When an O atom (bonded to 1 In and 2 Ga; to 2 In and 2 Ga without the defect; 2.96 Å from the defect) at an O vacancy holding one H (charge -1; as H on metal; the missing O was bonded to 3 Ga; nearest metals Ga at 1.6 Å, Ga at 2.1 Å, Ga at 2.9 Å, In at 3.1 Å and In at 3.4 Å) in non-crystalline In-Ga oxide of metal composition In:Ga = 1:2 is calculated with r2SCAN (remark: not checked against measurements; a learned potential made the glass; metals trap two of the electrons, and in HSE06 such forms are almost never as stable as charge +1; includes a lasting rearrangement of the glass; without the cell's charged background, about 0.2 eV higher per unit of positive charge; with the core hole its sign may differ), the O 1s binding energy shift without final-state effects, relative to the O average in the defect-free film is 0.29 eV and the initial-state contribution to the O 1s binding energy shift, referenced to the same atom with no defect present is -0.61 eV.
When a silicon vacancy close to the Si(001)/Si3N4 interface (1.2 Å deep in the Si from interface 1, site with 2 N and 2 Si bonds) is calculated with HSE06 (remark: one site in one model; the defect moves or rebonds away from this site; its rebonding leaves an atom further out short of a bond), the total spin magnetic moment (q = -1) is 1 μB, the shortest N–Si separation across the vacancy, charge state -1 is 1.71 angstrom and the Hirshfeld spin moment of the Si atom carrying the most spin, charge state -1 is 0.47 μB.
We ran HSE06 on r2SCAN geometries on a Zn atom (bonded to 3 O; 3.78 Å from the defect) at an O vacancy (charge 0; the missing O was bonded to 1 Ga and 2 Zn; nearest metals Ga at 1.4 Å, Zn at 1.5 Å, Zn at 2.1 Å, Zn at 3.1 Å and In at 3.5 Å) in a-InGaZnO (In:Ga:Zn = 2:1:3) (remark: such values missed their lab check; a learned potential made the glass) and found that its ⁶⁷Zn C_Q is 52.2 MHz.
When gaseous Mo(NtBu)(NH2) (name: amido(tert-butylimido)molybdenum) is calculated with binary-encounter-Bethe (BEB) theory on G0W0 levels//ωB97X-D3(BJ) (remark: not checked against measurements), the ionization rate constant Kiz for Maxwellian electrons at Te = 2 eV is 1.2e-15 m³/s, the ionization rate constant Kiz for Maxwellian electrons at Te = 3 eV is 7.6e-15 m³/s, the ionization rate constant Kiz for Maxwellian electrons at Te = 5 eV is 4e-14 m³/s and the ionization rate constant Kiz for Maxwellian electrons at Te = 10 eV is 1.8e-13 m³/s.
When the gas-phase dissociative electron attachment e⁻ + Ti(MeCp)H3 → TiH3⁻ + MeCp is calculated with r2SCAN-D4//ωB97X-D3(BJ) (remark: not checked against measurements), the thermochemical onset at 0 K is 2.81 eV.
We ran ωB97M-V//ωB97X-D3(BJ) on the gas-phase dissociation Ge(NH2)(dmamp)⁻ (rearranged) → Ge(dmamp)⁻ (rearranged) + NH2 (dmamp: 1-dimethylamino-2-methyl-2-propoxo) (remark: not checked against measurements; the ion is at best metastable; a dipole-bound anion wouldn't show in this basis) and found that its energy change on dissociation at 0 K is 3.04 eV.
We ran r2SCAN ΔSCF on HSE06 geometries on a Si atom (bonded to 2 O at 1.66 to 1.73 Å and 1 C at 1.99 Å; 2.7 Å from the defect's centre; 1.4 Å into the amorphous SiO2 from the interface) at interstitial C (charge -1; spin moment 1 μB; 0.9 Å into the 4H-SiC from the interface) in a stack of 4H-SiC(1-100) with an overlayer of SiO2 (remark: atoms' shifts narrowly missed their lab check; one small model of the interface; the mean of any spin-split line; includes a wider rearrangement of the stack; atoms move off their sites; the frozen core made Si's shifts 12% too large in test molecules; includes this model's interface dipole) and found that its ΔEB(Si 2p) relative to the mean EB inside the 4H-SiC without the defect is -1.44 eV.
When Cu on B's site in zinc-blende BP (F-43m) (charge -2) is calculated with HSE06 (remark: from a small supercell, whose images affect the defect strongly), the distance between Cu and its 4 nearest P neighbours is 2.11 angstrom and the k_stretch(Cu–P) for the 4 nearest P atoms is 10.9 eV/Å².
When Rh_Ti in tetragonal strontium titanate (I4/mcm, No. 140) (spin-polarized, total moment 2 μB at charge state +1 and 1 μB at charge state 0) is calculated with DD-r2SCAN (remark: depends on the cell's size; may include a distortion of the host itself; such values missed their lab check), the vertical emission energy for radiative electron capture at charge state +1 is 1.70 eV, the vertical excitation energy from the defect level to the CBM, initial charge state 0 is 3.43 eV, the vertical emission energy for radiative hole capture at charge state 0 is 0.32 eV and the vertical photoionization energy for hole emission from charge state +1 is 2.06 eV.
We ran HSE06 on a Si dangling bond (backed by two Si and one Ge, a centre of the Pb family) near the interface of SiO2/Si0.5Ge0.5(001) strained to Si (0.9 Å into the Si0.5Ge0.5 from interface 1, total charge 0, reaction: Si• + HCl → Si-Cl + H) (remark: one path at one site in one model; the released atom ends up bonded, not free; the products have a lower arrangement; not checked against measurements) and found that its energy of the reaction-path end point relative to the neutral dangling bond and HCl at infinite separation is 0.30 eV.
We ran r2SCAN on the (Sn_Hf + Sr_Hf) complex in monoclinic hafnium oxide (P2_1/c, No. 14) (charge state -2) and found that its Bader charge of one O atom 4.3 Å from the defect center is -1.35 e.
When Mg/W co-substituted wurtzite GaN with cation-site fractions of 6.25% Mg and 2.08% W (unstressed, one Ga44Mg3WN48 SQS, uniform polarity inversion across the flat-layer hexagonal state) is calculated with r2SCAN (remark: not checked against measurements), the barrier height for polarization switching is 419.9 meV per formula unit, the E_reversed − E_initial (dopants fixed in place) is -3.0 meV per formula unit and the Psp (half the switching charge along c) is 131.8 μC/cm2.